DFT results

With r2SCAN meta-GGA, we obtain for the (110) surface of MgAu7Al2 in I4/mmm (4.3 Å film) a mean nearest-neighbour distance of 2.571 Å, a film thickness (nucleus to nucleus) of 3.462 Å and a minimum nearest-neighbour distance of 2.491 Å.
With r2SCAN meta-GGA, we obtain for the (010) surface of Ba4Sr2Ca3 in C2/m (7.0 Å film) a mean nearest-neighbour distance of 4.112 Å, a film thickness (nucleus to nucleus) of 5.774 Å and a minimum nearest-neighbour distance of 4.036 Å.
Calculations on the (10-10) facet of hexagonal MgSc₂B₆ in P6/mmm (18.6 Å thick layer) with r2SCAN meta-GGA yield a mean nearest-neighbour distance of 1.993 Å, a film thickness (nucleus to nucleus) of 17.36 Å and a minimum nearest-neighbour distance of 1.598 Å.
With r2SCAN meta-GGA, we obtain for the (010) facet of orthorhombic TiPtGe₂ in Pmc2₁ (19.3 Å thick layer) a mean nearest-neighbour distance of 2.535 Å, a film thickness (nucleus to nucleus) of 17.52 Å and a minimum nearest-neighbour distance of 2.445 Å.
With r²SCAN+D3(BJ), we obtain for a sheet of HfSeTe in P21/m (2 layers) a mean nearest-neighbour distance of 2.730 Å, a thickness between the outermost atoms of 10.22 Å and an average spacing between neighboring layers of 6.656 Å.
Calculations on the (010) surface of Mn2HfWO8 in Cmmm (3.5 Å film) with HSE06 hybrid DFT (remark: not the ground state) yield a mean nearest-neighbour distance of 1.899 Å, a film thickness (nucleus to nucleus) of 2.530 Å and a minimum nearest-neighbour distance of 1.865 Å.
With DFT (PBEsol), we obtain for a slab cut parallel to the (110) plane of Rh₄Pt₅ (film thickness ~12 Å, {100}-oriented with respect to the parent cubic axes, Pd in place of the outermost Pt) a mean nearest-neighbour distance of 2.664 Å, a thickness between the outermost atoms of 9.564 Å and a minimum distance d_min from a substitution site to any atom in the rest of the slab of 2.693 Å.
With DFT (PBEsol), we obtain for a (001) film of ZrTaSi (about 7 Å thick (on the ordered crystal's own axes), with Hf for the outermost Zr) a mean nearest-neighbour distance of 2.713 Å, a thickness between the outermost atoms of 4.679 Å and a minimum distance d_min from a substitution site to any atom in the rest of the slab of 2.721 Å.
With r2SCAN meta-GGA, we obtain for the (100) facet of tetragonal CaScPt₂Al in I-4m2 (8.3 Å thick layer) a mean nearest-neighbour distance of 2.621 Å, a film thickness (nucleus to nucleus) of 6.560 Å and a minimum nearest-neighbour distance of 2.454 Å.
Calculations on the (100) facet of tetragonal PrCu₂Ge₂ in I4/mmm (4.1 Å thick layer) with DFT (PBEsol) yield a mean nearest-neighbour distance of 2.514 Å, a film thickness (nucleus to nucleus) of 2.393 Å and a minimum nearest-neighbour distance of 2.395 Å.
Calculations on the (001) facet of rock-salt neptunium monoantimonide (12.2 Å thick layer) with DFT (PBEsol) yield a mean nearest-neighbour distance of 3.041 Å, a film thickness (nucleus to nucleus) of 9.672 Å and a minimum nearest-neighbour distance of 3.005 Å.
With DFT (PBEsol), we obtain for the (10-10) surface of CaCuBi in P63mc (15.9 Å film) a mean nearest-neighbour distance of 2.762 Å, a film thickness (nucleus to nucleus) of 14.78 Å and a minimum nearest-neighbour distance of 2.575 Å.
Calculations on the (100) facet of monoclinic In₃BiSe in P2₁/m (13.0 Å thick layer) with DFT (PBEsol) yield a mean nearest-neighbour distance of 2.889 Å, a film thickness (nucleus to nucleus) of 12.99 Å and a minimum nearest-neighbour distance of 2.674 Å.
With r2SCAN meta-GGA, we obtain for the (11-20) facet of rhombohedral RuNi₂Cu in R3m (6.4 Å thick layer) a mean nearest-neighbour distance of 2.405 Å, a film thickness (nucleus to nucleus) of 5.065 Å and a minimum nearest-neighbour distance of 2.336 Å.
With HSE06 hybrid DFT, we obtain for the (001) facet of tetragonal Sc₂MoO₆ in P4₂/mnm (4.6 Å thick layer) a mean nearest-neighbour distance of 1.913 Å, a film thickness (nucleus to nucleus) of 2.810 Å and a minimum nearest-neighbour distance of 1.883 Å.
With DFT (PBEsol), we obtain for a (11-20) film of BaGeAs (about 9 Å thick, with Sb for the outermost As) a mean nearest-neighbour distance of 2.856 Å, a thickness between the outermost atoms of 6.848 Å and a minimum distance d_min from a substitution site to any atom in the rest of the slab of 2.659 Å.